First-principles data

When the (100) boundary between ferroelectric domains with polarizations 180° apart in tetragonal Pb0.500Sr0.500TiO3 (one random arrangement of 180 sites) is calculated with PBEsol on r2SCAN+rVV10 geometries (remark: not checked against measurements), the wall energy is 44 mJ/m².
When the 180° domain wall on (11-20) in R3c LiNb0.750Ta0.250O3 (the Y wall, one random arrangement of 220 sites) is calculated with PBEsol on r2SCAN+rVV10 geometries (remark: not checked against measurements), the wall energy is 123 mJ/m² and the mean barrier for the wall to move one step, held flat is 28 mJ/m².
We ran HSE06 on r2SCAN+rVV10 geometries on the 180° polarization domain wall on (11-20) in wurtzite-structure AlN (the armchair inversion boundary, at +2% biaxial strain across the polar axis) (remark: not checked against measurements) and found that its wall energy is 260.4 mJ/m² and its barrier for the whole wall to move one step is 244.3 mJ/m².
When the (100) boundary between ferroelectric domains with polarizations 180° apart in tetragonal PbTiO3 (at -2% biaxial strain across the polar axis) is calculated with HSE06 on r2SCAN+rVV10 geometries (remark: not checked against measurements), the wall energy is 336.2 mJ/m².
We ran HSE06 on r2SCAN+rVV10 geometries on the 180° polarization domain wall on (11-20) in wurtzite-structure BN (the armchair inversion boundary, at +2% biaxial strain across the polar axis) (remark: not checked against measurements) and found that its wall energy is 857.2 mJ/m² and its barrier for the whole wall to move one step is 982.8 mJ/m².
We ran PBEsol on r2SCAN+rVV10 geometries on the 180° polarization domain wall on (10-10) in wurtzite-structure Ga0.685Sc0.315N (the zigzag inversion boundary IDB*, one random arrangement of 216 sites) (remark: not checked against measurements) and found that its wall energy is 195 mJ/m² and its mean barrier for the wall to move one step, held flat is 322 mJ/m².
We ran LDA on r2SCAN+rVV10 geometries on the (100) boundary between ferroelectric domains with polarizations 180° apart in tetragonal PbTi0.917Zr0.083O3 (one random arrangement of 180 sites) (remark: not checked against measurements; the walls aren't all flat) and found that its wall energy is 198 mJ/m².
When the 180° DW on (100) in o-ZrO2 (Pca21) (with the tetragonal pattern reversed and the polar layers in register) is calculated with r2SCAN+rVV10 (remark: not checked against measurements), the wall energy is 232.6 mJ/m², the barrier for the whole wall to move one step (with oxygen crossing the cation plane) is 23.7 mJ/m², the field that removes the barrier for the whole wall to move at 0 K (with oxygen crossing the cation plane) is 2.5 MV/cm, the change in polarization across the wall (with oxygen crossing the cation plane) is 132.8 μC/cm² and the expansion across the wall is -6 pm.
When the 180° domain wall on (11-20) in wurtzite Ga0.750Sc0.250N (the armchair inversion boundary, one random arrangement of 240 sites) is calculated with r2SCAN+rVV10 (remark: not checked against measurements), the wall energy is 301 mJ/m² and the mean barrier for the wall to move one step, held flat is 210 mJ/m².
We ran r2SCAN on the 180° domain wall on (010) in polar orthorhombic (Pca21) Hf0.5Zr0.5O2 (with the tetragonal pattern reversed and the polar layers in register, which is locally Pbca, cations ordered in planes that alternate along c, at -2% biaxial strain across the polar axis) (remark: not checked against measurements; a lower form on the path isn't counted) and found that its wall energy is -60.6 mJ/m² and its barrier for the whole wall to move one step (with oxygen crossing the cation plane) is 188.2 mJ/m².
When the 180° DW on (010) in o-Zr0.929Ce0.071O2 (Pca21) (with the tetragonal pattern reversed and the polar layers in register, which is locally Pbca, one random arrangement of 168 sites) is calculated with r2SCAN on r2SCAN+rVV10 geometries (remark: not checked against measurements), the wall energy is -11 mJ/m² and the mean barrier for the wall to move one step, held flat (with oxygen crossing the cation plane) is 222 mJ/m².
When the 180° polarization domain wall on (10-10) in wurtzite-structure AgI (the zigzag inversion boundary IDB*, at +3% biaxial strain across the polar axis) is calculated with r2SCAN+rVV10 (remark: not checked against measurements), the wall energy is 4 mJ/m², the barrier for the whole wall to move one step is 50.2 mJ/m², the field that removes the barrier for the whole wall to move at 0 K is 15 MV/cm and the change in polarization across the wall is 37.3 μC/cm².
When the 180° DW on (010) in o-HfO2 (Pca21) (with the tetragonal pattern reversed and the polar layers in register, which is locally Pbca, strained across the polar axis by 0% along a and -1.5% along b) is calculated with LDA on r2SCAN+rVV10 geometries (remark: not checked against measurements), the wall energy is -57.8 mJ/m² and the barrier for the whole wall to move one step (with oxygen crossing the cation plane) is 226.9 mJ/m².
We ran LDA on r2SCAN+rVV10 geometries on the 180° polarization domain wall on (11-20) in wurtzite-structure Al0.917Gd0.083N (the armchair inversion boundary, one random arrangement of 240 sites) (remark: not checked against measurements) and found that its wall energy is 253 mJ/m² and its mean barrier for the wall to move one step, held flat is 266 mJ/m².
We ran HSE06 on r2SCAN+rVV10 geometries on the 180° polarization domain wall on (10-10) in wurtzite-structure Ga0.630Sc0.370N (the zigzag inversion boundary IDB*, one random arrangement of 216 sites) (remark: not checked against measurements) and found that its wall energy is 179 mJ/m² and its mean barrier for the wall to move one step, held flat is 305 mJ/m².
When the 180° domain wall on (21-30) in wurtzite Zn0.500Mg0.500O (an IDB* with a kink every 2½ cells, whose step moves those kinks, one random arrangement of 216 sites) is calculated with PBEsol on r2SCAN+rVV10 geometries (remark: not checked against measurements), the wall energy is 167 mJ/m².
When the 180° domain wall on (10-10) in wurtzite Al0.167Ga0.833N (the zigzag inversion boundary IDB*, one random arrangement of 216 sites) is calculated with PBEsol on r2SCAN+rVV10 geometries (remark: not checked against measurements), the wall energy is 310 mJ/m² and the mean barrier for the wall to move one step, held flat is 525 mJ/m².
When the (011) head-to-tail 90° domain wall in ferroelectric orthorhombic Zr0.75Hf0.25O2 (Pca21) (a twin that exchanges b and c, by the operation (-a,c,b), cations ordered with one Hf in each 12-atom cell) is calculated with PBEsol (remark: not checked against measurements), the wall energy is 507 mJ/m², the barrier for the whole wall to move one step (with oxygen staying in its cation tetrahedron) is 134.0 mJ/m² and the change in polarization across the wall (with oxygen staying in its cation tetrahedron) is 77.2 μC/cm².
When the 180° polarization domain wall on (10-10) in wurtzite-structure Al0.583Lu0.417N (the zigzag inversion boundary IDB*, one random arrangement of 216 sites) is calculated with HSE06 on r2SCAN+rVV10 geometries (remark: not checked against measurements), the wall energy is 161 mJ/m² and the mean barrier for the wall to move one step, held flat is 283 mJ/m².
When the 180° polarization domain wall on (11-20) in wurtzite-structure ZnSe (the armchair inversion boundary, at -3% biaxial strain across the polar axis) is calculated with HSE06 on r2SCAN+rVV10 geometries (remark: not checked against measurements), the wall energy is 183.2 mJ/m² and the barrier for the whole wall to move one step is 144.9 mJ/m².
When the 180° polarization domain wall on (11-20) in wurtzite-structure Ga0.567Sc0.433N (the armchair inversion boundary, one random arrangement of 240 sites) is calculated with PBEsol on r2SCAN+rVV10 geometries (remark: not checked against measurements), the wall energy is 196 mJ/m² and the mean barrier for the wall to move one step, held flat is 130 mJ/m².
We ran LDA on r2SCAN+rVV10 geometries on the 180° polarization domain wall on (11-20) in wurtzite-structure Al0.750Mg0.125Hf0.125N (the armchair inversion boundary, one random arrangement of 240 sites) (remark: not checked against measurements) and found that its wall energy is 267 mJ/m² and its mean barrier for the wall to move one step, held flat is 186 mJ/m².
We ran HSE06 on r2SCAN+rVV10 geometries on the 180° polarization domain wall on (11-20) in wurtzite-structure SiC (the armchair inversion boundary, at -4% biaxial strain across the polar axis) (remark: not checked against measurements) and found that its wall energy is 669.3 mJ/m² and its barrier for the whole wall to move one step is 740.5 mJ/m².
When the 180° domain wall on (010) in polar orthorhombic (Pca21) Hf0.929Si0.071O2 (with the tetragonal pattern reversed and the polar layers in register, which is locally Pbca, one random arrangement of 168 sites) is calculated with r2SCAN+rVV10 (remark: not checked against measurements), the wall energy is 13 mJ/m².